CaLaYAg in P4mm, #99, (110)-oriented surface, 5.1 Å thick by SevenNet-l3i5 (machine-learned potential) => surface energy γ 0.5 J/m^2